Within hybrid DFT (HSE06), Sn incorporated on the Zn sublattice (Sn_Zn) in ordered Mg₀.₅Zn₀.₅O in Pmc2₁, no. 26 (ordered alloy, chemical potentials referenced to the elemental phases) (remark: not checked against measurements) is found to have a midgap formation energy of 0.41 eV, a favoured charge state with the Fermi energy at the middle of the band gap of 2 e, a defect formation energy at the valence band maximum (q = +2) of -3.45 eV, a defect formation energy at the valence band maximum (q = +1) of -0.59 eV and a defect formation energy at the valence band maximum (q = 0) of 2.48 eV.

As incorporated on the Te sublattice (As_Te) in Bi₃SbTe₆ in R-3m, no. 166 (ordered alloy, Wyckoff position 6c with 3 Bi neighbors at an average distance of 3.07 Å, chemical potentials of the pure elements) was studied in r2SCAN+rVV10 with HSE06 band edges (remark: not checked against measurements), where its midgap formation energy equals 0.70 eV and its favoured charge state with the Fermi energy at the middle of the band gap equals -1 e.

Ag incorporated on the Al sublattice (Ag_Al) in aluminium antimonide (AlSb) (Δμi = 0 for all elements, relative to the elemental phases) was studied in hybrid DFT (HSE06) (remark: not checked against measurements), where its midgap formation energy equals 1.58 eV, its favoured charge state with the Fermi energy at the middle of the band gap equals -2 e, its defect formation energy at the valence band maximum (q = 0) equals 2.19 eV, its defect formation energy at the valence band maximum (q = -1) equals 2.57 eV and its defect formation energy at the valence band maximum (q = -2) equals 3.33 eV.

Interstitial Si (Siᵢ) in α-quartz germanium oxide (Δμi = 0 for all elements, relative to the elemental phases) was studied in rev-vdW-DF2 with HSE06 band edges (remark: a lower state may be missing; an unsure finite-size correction; the guest may have taken a host atom's site; not checked against measurements), where its midgap formation energy equals -2.83 eV.

Within hybrid DFT (HSE06), Sn incorporated on the As sublattice (Sn_As) in ordered In₀.₂₅Al₀.₇₅As in P-43m, no. 215 (ordered alloy, chemical potentials referenced to the elemental phases) (remark: not checked against measurements) is found to have a midgap formation energy of 2.19 eV, a favoured charge state with the Fermi energy at the middle of the band gap of -1 e, a defect formation energy at the valence band maximum (q = +1) of 2.28 eV, a defect formation energy at the valence band maximum (q = 0) of 2.55 eV and a defect formation energy at the valence band maximum (q = -1) of 3.26 eV.

Within r2SCAN+rVV10 with HSE06 band edges, Ge incorporated on the S sublattice (Ge_S) in galena (lead sulphide) (Δμi = 0 for all elements, relative to the elemental phases) (remark: a lower state may be missing; not checked against measurements) is found to have a midgap formation energy of 2.89 eV and a favoured charge state with the Fermi energy at the middle of the band gap of -2 e.

Within rev-vdW-DF2 with HSE06 band edges, Ge on Al's site in rhombohedral LaAlO3 in R-3c (with the pure elements as reservoirs) (remark: not checked against measurements) is found to have a midgap formation energy of 4.09 eV and a favoured charge state with the Fermi energy at the middle of the band gap of 1 e.

Ru on In's site in InAlP2 in P-4m2 (with the pure elements as reservoirs) was studied in r2SCAN with HSE06 band edges (remark: not checked against measurements), where its midgap formation energy equals 1.91 eV and its favoured charge state with the Fermi energy at the middle of the band gap equals 0.00 e.

Within rev-vdW-DF2 with HSE06 band edges, interstitial Pd (Pdᵢ) in zinc blende aluminium phosphide (Δμi = 0 for all elements, relative to the elemental phases) (remark: a lower state may be missing; not checked against measurements) is found to have a midgap formation energy of 0.79 eV and a favoured charge state with the Fermi energy at the middle of the band gap of 0.00 e.

Re incorporated on the Ga sublattice (Re_Ga) in α-gallia in R-3c, no. 167 (Δμi = 0 for all elements, relative to the elemental phases) was studied in r2SCAN with HSE06 band edges (remark: not checked against measurements), where its midgap formation energy equals 1.89 eV and its favoured charge state with the Fermi energy at the middle of the band gap equals 1 e.

Cd incorporated on the Y sublattice (Cd_Y) in Y₃Al₅O₁₂ garnet (Δμi = 0 for all elements, relative to the elemental phases) was studied in r2SCAN with HSE06 band edges (remark: not checked against measurements), where its midgap formation energy equals 6.96 eV and its favoured charge state with the Fermi energy at the middle of the band gap equals -1 e.

Within rev-vdW-DF2 with HSE06 band edges, Sr on Y's site in rhombohedral YOF in R-3m (with the pure elements as reservoirs) (remark: not checked against measurements) is found to have a midgap formation energy of 2.23 eV and a favoured charge state with the Fermi energy at the middle of the band gap of -1 e.

Within r2SCAN with HSE06 band edges, interstitial Ru in Dy2O3 in Ia-3 (with the pure elements as reservoirs) (remark: a lower state may be missing; the guest's 4f shell is frozen; not checked against measurements) is found to have a midgap formation energy of 3.01 eV and a favoured charge state with the Fermi energy at the middle of the band gap of 2 e.

Within hybrid DFT (HSE06), interstitial O (Oᵢ) in ordered Mg₀.₁₂₅Zn₀.₈₇₅Se in F-43m, no. 216 (ordered alloy, chemical potentials referenced to the elemental phases) (remark: a lower state may be missing; not checked against measurements) is found to have a midgap formation energy of -0.02 eV, a favoured charge state with the Fermi energy at the middle of the band gap of 0.00 e, a defect formation energy at the valence band maximum (q = 0) of -0.02 eV and a defect formation energy at the valence band maximum (q = -2) of 3.44 eV.

Within hybrid DFT (HSE06), Y incorporated on the Ba sublattice (Y_Ba) in rhombohedral barium titanium oxide (Δμi = 0 for all elements, relative to the elemental phases) (remark: a hybrid suits this metal reservoir poorly; not checked against measurements) is found to have a midgap formation energy of -1.69 eV, a favoured charge state with the Fermi energy at the middle of the band gap of 1 e and a defect formation energy at the valence band maximum (q = +1) of -3.77 eV.

Within r2SCAN+rVV10 with HSE06 band edges, interstitial Ar in stibnite Sb2S3 in Pnma (with the pure elements as reservoirs) (remark: a lower state may be missing; not converged with the cell's size; not checked against measurements) is found to have a midgap formation energy of 1.78 eV and a favoured charge state with the Fermi energy at the middle of the band gap of 0.00 e.

Ta incorporated on the Sb sublattice (Ta_Sb) in BiSbTe₃ in P2/m, no. 10 (ordered alloy, chemical potentials referenced to the elemental phases) was studied in r2SCAN+rVV10 with HSE06 band edges (remark: an unsure finite-size correction; not checked against measurements), where its midgap formation energy equals 0.19 eV and its favoured charge state with the Fermi energy at the middle of the band gap equals 2 e.

Sr incorporated on the In sublattice (Sr_In) in ordered In₀.₇₅Al₀.₂₅As in P-43m, no. 215 (ordered alloy, chemical potentials referenced to the elemental phases) was studied in hybrid DFT (HSE06) (remark: a lower state may be missing; not checked against measurements), where its midgap formation energy equals 0.46 eV, its favoured charge state with the Fermi energy at the middle of the band gap equals -1 e, its defect formation energy at the valence band maximum (q = +1) equals 0.54 eV, its defect formation energy at the valence band maximum (q = 0) equals 0.72 eV and its defect formation energy at the valence band maximum (q = -1) equals 0.98 eV.

Within r2SCAN with HSE06 band edges, interstitial Al (Alᵢ) in ordered Mg₀.₂₅Zn₀.₇₅Se in P-43m, no. 215 (ordered alloy, chemical potentials referenced to the elemental phases) (remark: a lower state may be missing; an unsure finite-size correction; not checked against measurements) is found to have a midgap formation energy of 1.92 eV and a favoured charge state with the Fermi energy at the middle of the band gap of 3 e.

Ti incorporated on the Zn sublattice (Ti_Zn) in dizinc stannate (Zn₂SnO₄) in P4₁22, no. 91 (substitutional 4a site bonded to 6 O, mean bond length at the site 2.13 Å, atoms exchanged with the pure elemental phases) was studied in hybrid DFT (HSE06) (remark: a hybrid suits this metal reservoir poorly; not checked against measurements), where its midgap formation energy equals -5.74 eV, its favoured charge state with the Fermi energy at the middle of the band gap equals 2 e, its defect formation energy at the valence band maximum (q = +2) equals -9.05 eV and its defect formation energy at the valence band maximum (q = +1) equals -6.27 eV.

Within r2SCAN+rVV10 with HSE06 band edges, interstitial N in rock-salt PbSe in Fm-3m (with the pure elements as reservoirs) (remark: a lower state may be missing; not checked against measurements) is found to have a midgap formation energy of 2.80 eV and a favoured charge state with the Fermi energy at the middle of the band gap of -1 e.

Re incorporated on the Zr sublattice (Re_Zr) in ordered Hf₀.₅Zr₀.₅O₂ in Cmmm, no. 65 (Δμi = 0 for all elements, relative to the elemental phases) was studied in rev-vdW-DF2 with HSE06 band edges (remark: not checked against measurements), where its midgap formation energy equals 7.05 eV and its favoured charge state with the Fermi energy at the middle of the band gap equals 1 e.

B incorporated on the Se sublattice (B_Se) in arsenic(III) selenide (As₂Se₃) in C2/m, no. 12 (at the 4i position with 3 As nearest neighbours, average bond length 2.64 Å, with elemental reservoirs) was studied in r2SCAN+rVV10 with HSE06 band edges (remark: a lower state may be missing; not checked against measurements), where its midgap formation energy equals 1.71 eV and its favoured charge state with the Fermi energy at the middle of the band gap equals 1 e.

Interstitial Na (Naᵢ) in ordered AlSb₀.₁₂₅As₀.₈₇₅ in F-43m, no. 216 (ordered alloy, chemical potentials referenced to the elemental phases) was studied in hybrid DFT (HSE06) (remark: a lower state may be missing; not checked against measurements), where its midgap formation energy equals 0.69 eV, its favoured charge state with the Fermi energy at the middle of the band gap equals 1 e and its defect formation energy at the valence band maximum (q = +1) equals -0.14 eV.